Calculated properties

r²SCAN run on BST50 [Cm, #8] finished: theoretical largest eigenvalue gap in the neighborhood of the Fermi level = 2.716 eV, theoretical E_gap (HOMO-LUMO) = 2.716 eV [experimental value: Ba0.5Sr0.5TiO3 (alloy, Pm-3m): optical gap = 3.05 eV (film, spin-coated at 5500 rpm on Si, annealed at 850 C, Tauc plot from reflectance)]
HSE06@PBE run on HfGe₃O₈ [Cmmm, #65] finished: theoretical largest eigenvalue gap in the neighborhood of the Fermi level = 3.746 eV, theoretical E_gap (HOMO-LUMO) = 3.746 eV
PBEsol run on Li₆O₂ClBr [P4/mmm, #123], nickel substitutional on lithium (site 2 of 3), 1 in 18 finished: theoretical largest eigenvalue gap in the neighborhood of the Fermi level = 1.663 eV, theoretical E_gap (HOMO-LUMO) = 0.234 eV
PBE+D4 run on silicon disulfide, chlorine substitutional on sulfur in a sheet, 1 in 24 finished: theoretical largest eigenvalue gap in the neighborhood of the Fermi level = 1.527 eV, theoretical E_gap (HOMO-LUMO) = 0.000 eV
PBE0@PBE run on Li₈BC₇ [Fmm2, #42], close pair finished: theoretical largest eigenvalue gap in the neighborhood of the Fermi level = 2.390 eV, theoretical E_gap (HOMO-LUMO) = 2.390 eV, net spin magnetization integrated over the cell = 2 μB, maximum local spin moment = 0.177 μB
r²SCAN0 run on Mg₄H₂O₅ [P-3m1, #164], neutral oxygen vacancy (site 2 of 3), 44-atom cell finished: theoretical largest eigenvalue gap in the neighborhood of the Fermi level = 7.962 eV, theoretical E_gap (HOMO-LUMO) = 7.962 eV
PBEsol run on MgGa2GeN4 [Pmm2], Bi substituting for Ge, under +2% of biaxial strain in the (001) plane (on the ordered crystal's own axes), 1 in 4 finished: theoretical largest eigenvalue gap in the neighborhood of the Fermi level = 0.795 eV, theoretical E_gap (HOMO-LUMO) = 0.000 eV
PBEsol run on Sc₂GaAlO₆ [R3, #146], neutral oxygen vacancy (site 2 of 2), 40-atom cell finished: theoretical largest eigenvalue gap in the neighborhood of the Fermi level = 2.681 eV, theoretical E_gap (HOMO-LUMO) = 2.681 eV